reduced-density amorphous InGaZnO$_{4}$ (ρ = 4.75 g cm⁻³), O atom (neighbours Ga at 1.82 Å (which has 4 O), Ga at 1.85 Å (4 O), In at 2.15 Å (5 O); 3.75 Å from the defect) at an O vacancy (charge +2; the missing O was bonded to 1 In, 1 Ga and 2 Zn; nearest metals Zn at 1.9 Å, Ga at 2.2 Å, In at 2.6 Å, Zn at 2.7 Å and Zn at 3.0 Å) / r²SCAN ΔSCF (remark: not checked against measurements; a learned potential made the glass; includes a lasting rearrangement of the glass; without the cell's charged background, about 0.2 eV higher per unit of positive charge) / O 1s binding energy relative to the average for oxygen in the defect-free film: 0.24 eV
gas-phase reaction SiH$_{3}$OCH$_{3}$ + H$_{2}$ → SiH$_{4}$ + CH$_{3}$OH / PW6B95-D3(BJ)//ωB97X-D3(BJ) / reaction enthalpy ΔH$_{r}$ (298 K): 74.9 kJ mol⁻¹
amorphous phase of In-Ga-Zn-O with 1:4:1 cation stoichiometry, Ga atom (bonded to 5 O at 1.86 to 2.06 Å), no defects, quench #6 / r2SCAN meta-GGA (remark: such values missed their lab check; a learned potential made the glass) / ⁷¹Ga quadrupolar coupling constant C_Q: -15.5 MHz / EFG asymmetry parameter η: 0.28
amorphous phase of In-Ga-Zn-O with 3:2:1 cation stoichiometry, H on metal at an O vacancy holding one H (charge -1; with two electrons trapped on metals) / LAK on r²SCAN geometries (remark: such values missed their lab check, which had only other elements; a learned potential made the glass; most sites may ionize in a larger cell; some sites include a lasting rearrangement of the glass; most sites are probably less stable than at charge +1) / size of the quadrupole coupling C_Q of ²H, mean over the 5 sites where it's bonded to 1 In: 0.060 MHz / size of the quadrupole coupling C_Q of ²H, mean over the 5 sites where it's bonded to 2 In: 0.056 MHz / site-averaged ²H quadrupolar coupling magnitude abs(C_Q) over 4 sites bonded to 1 In and 1 Ga: 0.074 MHz
Si dangling bond back-bonded to three O atoms near the interface of SiO$_{2}$ on Si$_{0.75}$Ge$_{0.25}$(110) strained to Si, 4.3 Å into the amorphous SiO2 from interface 2, total charge 0, reaction: Si• + HCl → Si-Cl + H / r²SCAN+rVV10 (remark: one path at one site in one model; an end point may not be fully relaxed; a higher saddle may be missing; not checked against measurements) / E$_{TS}$ relative to neutral DB + HCl(g): 0.90 eV
interstitial carbon close to the interface of SiO$_{2}$ with the (11-20) face of 4H-SiC, 1.3 Å into the amorphous SiO2 from interface 2, bonded to 1 C + 1 H + 1 O + 1 Si at charge +2, bonded to 1 O + 2 Si at charge -2 / TASK (remark: one site in one model; one charge is only metastable; the defect moves or rebonds away from this site; the same calculation in HSE06 missed its lab check) / thermodynamic charge-state transition energy (+1/0) measured from the valence band top of 4H-SiC: -0.13 eV
rhombohedral TiBaO$_{3}$, oxygen-site bromine (Br$_{\mathrm{O}}$), Δμ$_{i}$ = 0 for all elements, relative to the elemental phases / r²SCAN with HSE06 band edges (remark: not checked against measurements) / formation energy (E$_{F}$ = E$_{g}$/2): 4.04 eV / most stable charge state with the Fermi level at midgap: 1 e
NF$_{3}$ on clean GaAs(110), adsorbed as the whole molecule, 0.74 per square nanometre / ωB97M-V//r²SCAN+rVV10 (remark: the same calculation in r2SCAN+rVV10 missed its lab check; at best metastable, as a reacted form is lower in r2SCAN+rVV10) / E$_{slab}$+ads − E$_{slab}$ − E$_{ads}$,free: -0.26 eV
reaction Al(hfac)(CH3)2* → Al(hfac)(CH3)* + CH3* on Rh(111), hfac: hexafluoroacetylacetonate / optB88-vdW//rev-vdW-DF2 (remark: the same calculation in rev-vdW-DF2 missed its lab check; a bond is so stretched that an adsorbate may be little more than its pieces) / reaction barrier measured from the adsorbed reactant: 0.10 eV
Si_Hf near the o-phase Hf$_{0.5}$Zr$_{0.5}$O$_{2}$(100)/amorphous SiO$_{2}$ heterointerface, orthorhombic Hf$_{0.5}$Zr$_{0.5}$O$_{2}$, 4.5 Å from interface 1, O CN = 7 / TASK (remark: one site in one model; the same calculation in HSE06 missed its lab check) / effective electron correlation energy, U_eff, of the defect in charge state -1: -0.14 eV
CaF2 [Fm-3m], La on Ca's site, net spin 1 μB at charge 0 and 0 μB at charge -1, in a metastable form at charge -1 / HISS (remark: this method missed its lab check) / (0/-) CTL above the VBM: 10.49 eV / (0/-) CTL below the CBM: 0.11 eV
amorphous phase of In-Ga-Zn-O with 1:3:6 cation stoichiometry, O atom (bonded to 2 Ga and 1 Zn; 2.90 Å from the defect) at an O vacancy holding one H (charge -1; as H on metal; the missing O was bonded to 1 Ga and 3 Zn; nearest metals Zn at 1.5 Å, Ga at 1.7 Å, Zn at 2.0 Å, Zn at 2.3 Å and Ga at 3.4 Å) / r2SCAN meta-GGA (remark: not checked against measurements; a learned potential made the glass; metals trap two of the electrons, and in HSE06 such forms are almost never as stable as charge +1; without the cell's charged background, about 0.2 eV higher per unit of positive charge; with the core hole its sign may differ) / initial-state O 1s core-level binding energy shift relative to the O average in the defect-free film: -0.16 eV / initial-state O 1s core-level shift (CLS) from the same atom's binding energy in the pristine structure: -0.27 eV
α-cristobalite SiO2(101) with 4.9 single silanols per nm², etch step (*O)3Si(SH) + H2O(g) → (*O)2Si(OH)(SH) + *OH (H2O breaking the Si-O back bond), 1.63 nm² cell / rev-vdW-DF2//r²SCAN+rVV10 (remark: r2SCAN+rVV10 missed its lab check on barriers) / activation barrier relative to the adsorbed reactants: 1.87 eV
polar orthorhombic (Pca21) Hf$_{0.5}$Zr$_{0.5}$O$_{2}$ with N on 3.12% of the anion sites and compensating vacancies on 1.56% of the O sites, (111) film, -2% biaxial strain, one Hf$_{16}$Zr$_{16}$O$_{61}$N$_{2}$ SQS / r²SCAN+rVV10 / effective CN of N: 3.9 / average bond distance of N to its bonded neighbors: 2.122 Å
oxygen vacancy (V_O) close to the interface between amorphous Al$_{2}$O$_{3}$ and amorphous InGa$_{3}$Zn$_{2}$O$_{8}$, 2.3 Å into the amorphous InGa3Zn2O8 from interface 2, total charge 0, reaction: the O vacancy + H2 → 2 H on its cations / RPBE + transition-state theory with a kT/h prefactor (remark: one path at one site in one model; only one step of a longer route, starting from an intermediate; not checked against measurements) / base-10 logarithm of the zero-point-corrected forward rate in s⁻¹ at 125 °C: 6.6 / base-10 logarithm of the zero-point-corrected forward rate in s⁻¹ at 400 °C: 9.4 / log10 k$_{r}$ (s⁻¹, ZPE-corrected, T = 125 °C): -2.2 / log10 k$_{r}$ (s⁻¹, ZPE-corrected, T = 400 °C): 4.2
Ge-Ge bond breaking by HF in aqueous germanium etching (cluster model Ge(GeH$_{3}$)(OH)$_{2}$-GeH$_{3}$), 6 additional explicit H₂O, etchant at 1 mol L⁻¹, alternative pathway (direct, no adduct) rather than the lowest found / LC-ωPBE-D3(BJ)/SMD//B3LYP-D4 (remark: this method missed its lab check; ωB97M-V's barriers for Ge and SiGe are far above those from measured etch rates) / Gibbs free energy of activation ΔG‡ at 25 °C for the greatest climb from the reactants or any previously reached minimum: 150.2 kJ mol⁻¹
c-BN, boron-site magnesium (Mg$_{\mathrm{B}}$), charge +1, spin 1, about C3v symmetry, nucleus: B with 4 N at 1.53 to 1.57 Å, 1.53 Å from the atom with the most spin, mean of 6 alike / DD-PBE0 on HSE06 geometries (remark: probably depends on the cell's size) / isotropic ¹¹B hyperfine coupling constant: -6.83 MHz / dipolar hyperfine coupling T of ¹¹B (A∥ = a$_{iso}$ + 2T): 0.73 MHz / C$_{Q}$(¹¹B): -0.30 MHz / Voronoi spin population of the atom: -0.001 electrons
AcBbA BcCaB-stacked bilayer In$_{2}$S$_{3}$ (α-In$_{2}$Se$_{3}$ structure) with the tetrahedral sides facing each other, under a normal load of 2 GPa, stacking sequence read from the bottom, uppercase = anion / optB86b-vdW (remark: not checked against measurements; a layer's own planes slip at some shifts, so it may keep its form only by symmetry) / interlayer spacing d (between the facing atomic planes): 2.681 Å / Δφ (electrostatic potential in vacuum, above minus below): 15.6 mV / ω$_{shear}$ (rigid layers): 21.3 cm⁻¹ / interlayer breathing mode frequency in the rigid-layer approximation: 36.7 cm⁻¹ / avg. ESP at upper-layer atoms minus avg. ESP at lower-layer atoms: 16.3 mV
gas-phase reaction WH(O)F$_{3}$ + H$_{2}$ → WH$_{2}$(O)F$_{2}$ + HF / CCSD(T)//ωB97X-D3(BJ) (remark: the same calculation in ωB97M-V missed its lab check on transition metals' reaction enthalpies) / reaction enthalpy ΔH$_{r}$ (298 K): 99.2 kJ mol⁻¹
cubic InP [No. 216], nitrogen–oxygen defect pair (N$_{\mathrm{P}}$–O$_{\mathrm{P}}$), charge -1, atom: O with 3 In at 2.16 to 2.19 Å, part of the defect / HSE06 ΔSCF on r²SCAN geometries (remark: such values missed their lab check; one k-point can split like atoms by about 0.3 eV) / O 1s core-level binding energy shift relative to substitutional O on the P site in charge state +1: -1.39 eV
IrH(PF$_{3}$)$_{4}$* → Ir(PF$_{3}$)$_{4}$* + H* on Ir(111) already carrying 1.9 × 10¹⁴ PF$_{3}$/cm², slab area 1.61 × 10⁻¹⁴ cm² per cell / harmonic transition-state theory on optB88-vdW//rev-vdW-DF2 (remark: the same calculation in rev-vdW-DF2 missed its lab check on clean surfaces' barriers; an adsorbed state may be short-lived; only a state on top of the layer, and a chemisorbed one may have been missed; no saddle, as the path falls straight to the products; may be too fast, as any rise to the separated fragments isn't counted; further bonds break past the saddle) / log10 of the forward rate coefficient in s⁻¹ at 200 °C: 9.0 / log10 of the forward rate coefficient in s⁻¹ at 300 °C: 9.4 / log10 of the forward rate coefficient in s⁻¹ at 400 °C: 9.6
bare tetragonal SrTiO3(001), TiO2-ended, ordered monolayer of the thiol C8H18S (R-SH → RS* + H*, R = octyl, H* on a surface anion), 4.95 molecules per nm², 3 per cell / BEEF-vdW on rev-vdW-DF2 geometries (remark: this kind of calculation missed its lab check; such changes were mostly too negative; protons moved, so the layer isn't quite the equation's product) / work function shift ΔΦ on coating (vacuum-level step, excluding band bending): -0.21 eV
gaseous GeMe2(OMe), name: methoxodimethylgermanium / G0W0@ωB97X-D3(BJ)//ωB97X-D3(BJ) (remark: not checked against measurements) / E$_{B}$ of occupied level 7 (numbered from the HOMO, degenerate levels grouped): 13.7 eV / E$_{B}$ of occupied level 8 (numbered from the HOMO, degenerate levels grouped): 14.1 eV / E$_{B}$ of occupied level 9 (numbered from the HOMO, degenerate levels grouped): 14.5 eV / E$_{B}$ of occupied level 10 (numbered from the HOMO, degenerate levels grouped): 14.6 eV / E$_{B}$ of occupied level 11 (numbered from the HOMO, degenerate levels grouped): 14.7 eV / E$_{B}$ of occupied level 12 (numbered from the HOMO, degenerate levels grouped): 15.2 eV
monoclinic Ga$_{2}$O$_{3}$, titanium–hydrogen defect pair (Ti$_{\mathrm{Ga}}$–H$_{\mathrm{i}}$), charge +1, spin 1/2, on the Ga site with 6 O at a mean 2.00 Å, about C1 symmetry, nucleus: Ga with 6 O at 1.93 to 2.09 Å, 3.04 Å from the atom with the most spin / PBEsol on HSE06 geometries (remark: the isotropic part lacks core polarization) / isotropic hyperfine parameter a(⁶⁹Ga): 303 MHz / anisotropic part (A∥ − a$_{iso}$)/2 of the ⁶⁹Ga hyperfine interaction: 1.43 MHz